Simulation summary

At the rev-vdW-DF2 level, $\mathrm{As_{Se}}$ (site 2 of 3) in Mo2 S1 Se3 in P3m1, No. 156 (1 in 12) shows a lattice constant a of 3.281 Å, a lattice constant c of 12.62 Å, a mean distance from the doped site to its 3 nearest neighbours of 2.562 Å and a change in volume per atom of -0.910 %. At the GGA-PBE level, the (11-20) surface of MgZnO2 in P3m1 (8.2 Å film) shows an ionization potential of 5.63 eV.